{"compound": "AgCaO4P", "space_group": "I-4", "method": "PBEsol", "calculated minimum vertical band gap [eV]": 2.745}